Computed values

wurtzite GaN doped with 25% Gd on the cation sites, σ = 0, Ga₃₆Gd₁₂N₄₈ SQS (one configuration), homogeneous P reversal, wurtzite → h-BN-like → inverted wurtzite by DFT (LDA) (remark: the same calculation in r2SCAN+rVV10 missed its lab check; real films switch at far lower fields) → theoretical intrinsic coercivity from the steepest slope of the polarization-reversal path, forward 28.2 MV/cm, intrinsic coercive field from the maximum slope of the switching path, backward 26.6 MV/cm
wurtzite AlN with Gd on 25% of the cation sites, stress-free, one quasi-random Al36Gd12N48 cell, uniform polarization reversal through the layered hexagonal structure by r2SCAN+rVV10 (remark: this method missed its lab check; real films switch at far lower fields) → theoretical intrinsic coercivity from the steepest slope of the polarization-reversal path, forward 30.5 MV/cm, intrinsic coercive field from the maximum slope of the switching path, backward 27.7 MV/cm
wurtzite Ga₀.₇₅Sc₀.₂₅N with charge-compensating vacancies on 2.08% of cation sites and 2.08% of N sites, σ = 0, Ga₃₅Sc₁₂N₄₇ SQS (one configuration), homogeneous P reversal, wurtzite → h-BN-like → inverted wurtzite by DFT (PBEsol) (remark: the same calculation in r2SCAN+rVV10 missed its lab check; real films switch at far lower fields) → theoretical intrinsic coercivity from the steepest slope of the polarization-reversal path, forward 25.2 MV/cm, intrinsic coercive field from the maximum slope of the switching path, backward 22.8 MV/cm
wurtzite ZnO doped with 25% Mg on the cation sites, σ = 0, Zn₃₆Mg₁₂O₄₈ SQS (one configuration), homogeneous P reversal, wurtzite → h-BN-like → inverted wurtzite by DFT (PBEsol) (remark: the same calculation in r2SCAN+rVV10 missed its lab check; real films switch at far lower fields) → theoretical intrinsic coercivity from the steepest slope of the polarization-reversal path, forward 14.1 MV/cm, intrinsic coercive field from the maximum slope of the switching path, backward 14.2 MV/cm
wurtzite AlN doped with 33.3% Gd on the cation sites, biaxially strained (0%) (0001) film, single Al₃₂Gd₁₆N₄₈ SQS, coherent polarization reversal through the layered hexagonal phase by r2SCAN+rVV10 (remark: this method missed its lab check; real films switch at far lower fields) → theoretical intrinsic coercivity from the steepest slope of the polarization-reversal path, forward 33.8 MV/cm, intrinsic coercive field from the maximum slope of the switching path, backward 34.2 MV/cm
ZrO₂ (polar orthorhombic, Pca2_1) co-doped with La on 3.12% and Ga on 3.12% of cation sites, with charge-compensating vacancies on 1.56% of the O sublattice, zero stress, single Zr₃₀LaGaO₆₃ SQS cell, homogeneous polarization switching with polar and spacer layers interchanged by DFT (r2SCAN) (remark: the same calculation in r2SCAN+rVV10 missed its lab check; real films switch at far lower fields) → theoretical intrinsic coercivity from the steepest slope of the polarization-reversal path, forward 8.3 MV/cm, intrinsic coercive field from the maximum slope of the switching path, backward 6.1 MV/cm
polar orthorhombic (Pca21) HfO₂ with Si on 6.25% of the cation sites, (111) film, +1% biaxial strain, Hf₃₀Si₂O₆₄ SQS cell, homogeneous polarization switching via the tetragonal phase by r2SCAN+rVV10 (remark: this method missed its lab check; the path passes a structure below both polar states; the tetragonal structure is distorted; real films switch at far lower fields) → theoretical intrinsic coercivity from the steepest slope of the polarization-reversal path, forward 35.2 MV/cm, intrinsic coercive field from the maximum slope of the switching path, backward 14.3 MV/cm
wurtzite Al₀.₆₇Sc₀.₃₃N doped with 16.7% Ga on the cation sites, biaxially strained (-3%) (0001) film, single Al₂₄Sc₁₆Ga₈N₄₈ SQS, coherent polarization reversal through the layered hexagonal phase by r2SCAN+rVV10 (remark: this method missed its lab check; real films switch at far lower fields) → theoretical intrinsic coercivity from the steepest slope of the polarization-reversal path, forward 37.0 MV/cm, intrinsic coercive field from the maximum slope of the switching path, backward 37.6 MV/cm